DFT results

Crystal	Symmetry	System	Theory	Remark	Result
NbP2	C2/m	-	PET-OMAD-S (machine-learned potential)	without LO-TO splitting	ω_max(Γ) 397 cm⁻¹
MgTiIrIn	F-43m	-	PET-OMAD-S (machine-learned potential)	without LO-TO splitting	ω_max(Γ) 309 cm⁻¹
B19 TiAu	Pmma	-2% biaxial strain in the (100) plane	PET-OMat-S (machine-learned potential)	-	E_strained − E_unstrained 10.14 meV per atom; mean in-plane stress σ∥ (positive = tensile) -4.885 GPa
Al1 As1 B3 N3	Cm	-	r2SCAN meta-GGA	-	enthalpy of formation -0.61 eV atom⁻¹
BiSbTi4O11	Cm	-	DFT (PBEsol)	-	mh* (harmonic average over directions) 2.024 m0; max. Γ phonon freq. (computed cell) 894.7 cm⁻¹
Al5 P3 Se3	Pmm2	-	HLE16	-	⟨ε∞⟩ 5.717; static refractive index n(0) averaged over directions 2.391
Br5 Cs2 Mo1 O1	I4mm	constrained to the Cs2MoOCl5 lattice	DFT-LDA	-	magnetization M 0.11 μB/atom
Bi1 Mn1 O6 Sb1	P312	-	DFT (PBEsol)	doubtful	polycrystalline shear modulus in the Voigt-Reuss-Hill approximation 69.13 GPa; E_VRH 182.3 GPa; max. Γ phonon freq. (computed cell) 508.3 cm⁻¹; Voigt-Reuss-Hill Poisson ratio ν_VRH 0.318; polycrystalline longitudinal sound velocity 5.880 km/s; isotropic aggregate VS 3.035 km/s